Simulation summary

[r2SCAN] MgAg2SiSSe3 [Cm, no. 8]: volume = 24.2 Å³ per atom
[BEEF-vdW] MgAg2SnS4 [I-4, no. 82]: hole mass (harmonic mean over directions) = 0.548 m_e